Calculated properties

Nb2BS2 (R-3m) / PBE / net moment: 0.00 μB/atom
BLaNi2P2 (I4/mmm) / r2SCAN / net moment: 0.00 μB/atom
Sr2MnAlAsO3 (P4/nmm) / r2SCAN / net moment: 0.46 μB/atom
BiCs2I6In (I4/m) / r2SCAN / net moment: 0.00 μB/atom
gadolinium disilicide (GdSi2) (Fd-3m) / r2SCAN / net moment: 2.47 μB/atom
FeSbTiV (F-43m) / r2SCAN / net moment: 0.94 μB/atom
CsO3Se (P21/m) / r2SCAN / net moment: 0.00 μB/atom
BDyS3 (R-3) / r²SCAN+rVV10 (remark: 4f moments left out) / net moment: 0.00 μB/atom